- bcc Mo Σ5 (001) twist grain boundary containing Ti, Mo substitutional site, 1.7 Å off the boundary plane, 1 solute/0.99 nm²: DFT (r2SCAN) (remark: this method missed its lab check) solute segregation energy, referenced to a substitutional site in bulk Mo (negative values favour segregation) 0.24 eV